Simulation summary

Compound  Symmetry  Case  Functional  Remark  Result
Ca2Ag2CoO2S2  I4/mmm  -  BEEF-vdW  -  magnetic moment 0.2 μB per atom
thallium lead telluride Tl4PbTe3  I4/mcm  Sb at the Te position (Sb_Te) (8-fold site), on 1 of 12 sublattice sites  HSE06  doubtful: it includes the strain energy of another functional's geometry  ΔE_sub 1.5 eV